| Compound | Symmetry | Case | Functional | Remark | Principal component of A(¹⁷O) with the smallest absolute value [MHz] | Principal component of A(¹⁷O) with the second-largest magnitude [MHz] | Largest-magnitude principal value of the ¹⁷O hyperfine tensor [MHz] | Core-polarisation term of the isotropic ¹⁷O HFCC [MHz] |
|---|---|---|---|---|---|---|---|---|
| alpha-aluminum(III) oxide | - | calcium–copper defect pair (Ca_Al–Cu_i), charge -1, spin 1/2, about C3 symmetry, nucleus: O with 4 Al at 1.83 to 2.02 Å, 4.82 Å from the atom with the most spin, mean of 3 alike | DFT-HSE06 | this charge is never the stable one | -5.42 | -5.48 | -6.34 | 0.01 |
| monoclinic hafnium(IV) oxide | - | rhodium-on-hafnium substitution, charge 0, spin 1/2, about C1 symmetry, nucleus: O with 3 Hf at 2.08 to 2.13 Å, 2.67 Å from the atom with the most spin | DFT-HSE06 | - | -9.02 | -9.13 | -40.2 | 8.41 |
| monoclinic gallium sesquioxide | - | beryllium–titanium defect pair (Be_Ga–Ti_Ga), charge +1, spin 1/2, on the Ga site with 4 O at a mean 1.84 Å and the Ga site with 6 O at a mean 2.00 Å, about Cs symmetry, nucleus: O with 1 Be at 1.59 Å and 2 Ga at 1.83 to 1.94 Å, 2.68 Å from the atom with the most spin, mean of 2 alike | DFT-HSE06 | - | 1.18 | 1.36 | -12.0 | 3.48 |
| wurtzite ZnO | P63mc | Cu on Zn's site next to Mg on Zn's site, charge +1, spin 1, about C1 symmetry, nucleus: O with 1 Cu at 1.90 Å and 3 Zn at 2.04 to 2.05 Å, 1.9 Å from the atom with the most spin | DFT-HSE06 | - | 0.08 | -4.84 | -65.5 | 19.7 |
| alpha-quartz germanium(IV) oxide | - | fluorine–fluorine defect pair (F_O–F_O), charge +1, spin 1/2, about C1 symmetry, nucleus: O with 2 Ge at 1.74 to 1.76 Å, 3.07 Å from the atom with the most spin | DFT-HSE06 | this charge is never the stable one | -13.0 | -13.2 | -22.0 | 1.95 |
| hafnon (hafnium(IV) silicate) | - | fluorine–fluorine defect pair (F_O–F_O), charge +1, spin 1/2, about C2 symmetry, nucleus: O with 1 Si at 1.63 Å and 2 Hf at 2.12 to 2.26 Å, 3.49 Å from the atom with the most spin, mean of 2 alike | DFT-HSE06 | this charge is never the stable one | -0.80 | -0.85 | -2.51 | 0.24 |
| bixbyite diindium trioxide | Ia-3 | vanadium-on-indium substitution, charge 0, spin 1, on the In site with 6 O at a mean 2.19 Å, about C2 symmetry, nucleus: O with 1 V at 2.07 Å and 3 In at 2.17 to 2.25 Å, 2.07 Å from the atom with the most spin, mean of 2 alike | DFT-HSE06 | - | 0.06 | 2.09 | 4.34 | -0.77 |
| baddeleyite (zirconium(IV) oxide) | - | tungsten-on-zirconium substitution, charge 0, spin 1, about C1 symmetry, nucleus: O with 2 Zr at 2.05 to 2.13 Å and 1 W at 2.06 Å, 2.06 Å from the atom with the most spin | DFT-HSE06 | - | 2.71 | -3.07 | 7.56 | 2.19 |
| cubic yttrium sesquioxide | - | hydrogen–hydrogen defect pair (H_i–H_i), charge +1, spin 1/2, about C1 symmetry, nucleus: O with 4 Y at 2.26 to 2.33 Å and 1 H at 2.40 Å, 2.4 Å from the atom with the most spin | DFT-HSE06 | this charge is never the stable one | -6.11 | -6.25 | -41.8 | 9.97 |
| ordered Hf0.5Zr0.5O2 | Pc | nitrogen–nitrogen defect pair (N_O–N_O), polar orthorhombic phase, Hf and Zr in alternate (001) planes, charge +1, spin 1/2, on the O site with 1 Hf and 2 Zr at a mean 2.11 Å and the O site with 1 Hf and 2 Zr at a mean 2.11 Å, about C1 symmetry, nucleus: O with 2 Hf at 2.13 to 2.25 Å and 2 Zr at 2.13 to 2.26 Å, 3.13 Å from the atom with the most spin | DFT-HSE06 | - | -2.08 | -2.78 | -7.27 | 0.78 |
| α-quartz silicon(IV) oxide | P3_221 | germanium–lithium defect pair (Ge_Si–Li_i), charge 0, spin 1/2, about C1 symmetry, nucleus: O with 2 Si at 1.61 Å, 3.35 Å from the atom with the most spin | DFT-HSE06 | this charge is never the stable one | -14.1 | -14.1 | -19.1 | 0.88 |
| hexagonal La2O3 | P-3m1 | Si on La's site next to interstitial O, charge 0, spin 1/2, about C1 symmetry, nucleus: O with 1 Si at 1.65 Å and 3 La at 2.59 to 3.15 Å, part of the defect, 2.2 Å from the atom with the most spin | DFT-HSE06 | this charge is never the stable one | -2.93 | -4.36 | -203 | 56.4 |
| anatase (titanium(IV) oxide) | - | cobalt-on-titanium substitution, charge 0, spin 1/2, about C2v symmetry, nucleus: O with 1 Co at 1.92 Å and 2 Ti at 1.92 Å, 1.92 Å from the atom with the most spin | DFT-HSE06 | a lower, rearranged state exists | -1.12 | -3.55 | 7.01 | -3.13 |
| zircon-type ZrSiO4 | - | vacant oxygen site, charge +1, spin 1/2, about Cs symmetry, nucleus: O with 1 Si at 1.66 Å and 2 Zr at 2.16 to 2.27 Å, 3.92 Å from the atom with the most spin | DFT-HSE06 | this charge is never the stable one | -4.42 | -4.62 | -8.78 | 0.63 |
| periclase (magnesium monoxide) | - | scandium–vacancy defect pair (Sc_Mg–Va_Mg), charge 0, spin 1/2, about Cs symmetry, nucleus: O with 5 Mg at 2.00 to 2.06 Å, 3.06 Å from the atom with the most spin | DFT-HSE06 | HSE06, which gave the structure, may spread the hole too far | 2.55 | 2.55 | -15.5 | 4.89 |
| indium gallium zinc oxide | P2/m | rhodium-on-gallium substitution, Ga and Zn ordered in rows, charge -1, spin 1/2, about Cs symmetry, nucleus: O with 1 Ga at 1.81 Å, 2 Zn at 1.95 to 2.19 Å and 1 Rh at 2.09 Å, 2.09 Å from the atom with the most spin, mean of 2 alike | DFT-HSE06 | - | 2.75 | 4.71 | -11.8 | 2.79 |